Computed values

a-InGaZnO (In:Ga:Zn = 2:1:2), In atom (with a share of the trapped electrons; neighbours O at 2.17, 2.17, 2.37, 2.47 and 2.56 Å; nearest metal In at 2.79 Å; 3.9 Å from the defect) at an O vacancy holding one H (charge -1; as H on metal; the missing O was bonded to 1 In, 1 Ga and 1 Zn; nearest metals Ga at 1.9 Å, Zn at 1.9 Å, In at 2.2 Å, In at 3.5 Å and Ga at 3.5 Å); HSE06 ΔSCF on r2SCAN geometries (remark: not checked against measurements; a learned potential made the glass; it may ionize in a larger cell; metals trap two of the electrons, and in HSE06 such forms are almost never as stable as charge +1; without the cell's charged background, about 0.2 eV higher per unit of positive charge); XPS chemical shift ΔEb of the In 3d level relative to its mean in the defect-free film -0.85 eV
amorphous In-Ga-Zn oxide (In:Ga:Zn = 10:1:1), In atom (with a share of the trapped electrons; neighbours O at 2.07, 2.17 and 2.32 Å; nearest metal Zn at 2.65 Å; 2.45 Å from the defect) at interstitial H (charge -1; as a hydroxyl; nearest metals In at 2.4 Å, In at 2.5 Å, In at 2.6 Å, In at 2.9 Å and In at 3.1 Å); HSE06 ΔSCF on r2SCAN geometries (remark: not checked against measurements; a learned potential made the glass; it may ionize in a larger cell; metals trap two of the electrons, and in HSE06 such forms are almost never as stable as charge +1; without the cell's charged background, about 0.2 eV higher per unit of positive charge); XPS chemical shift ΔEb of the In 3d level relative to its mean in the defect-free film -0.58 eV
amorphous InGaO_x (In/Ga = 3/1), In atom (neighbours O at 2.12, 2.12, 2.14, 2.16, 2.29 and 2.36 Å; nearest metal Ga at 3.05 Å; 3.98 Å from the defect) at an O vacancy (charge +2; the missing O was bonded to 2 In and 2 Ga; nearest metals In at 2.2 Å, Ga at 2.4 Å, In at 2.5 Å, Ga at 2.6 Å and Ga at 3.4 Å); LAK ΔSCF on r2SCAN geometries (remark: not checked against measurements; a learned potential made the glass; includes a lasting rearrangement of the glass; without the cell's charged background, about 0.2 eV higher per unit of positive charge); XPS chemical shift ΔEb of the In 3d level relative to its mean in the defect-free film -0.06 eV
CuAu-I ordered InGaAs2 [P-4m2], Ti on Ga's site, In and Ga in alternate (001) planes (the real alloy is mostly random), charge +1, atom: In with 4 As at 2.62 to 2.67 Å, 4.2 Å from the defect; HSE06 ΔSCF on r2SCAN geometries (remark: such values missed their lab check, which had only other elements; one k-point can split like atoms by about 0.3 eV); In 3d core-level shift (CLS) referenced to the ideal bulk crystal 0.25 eV